Simulation summary

According to SevenNet-l3i5 (machine-learned potential), the (110) TiTaRu2 surface [Fm-3m, no. 225] (8.8 Å film) has a surface energy of 1.61 J/m².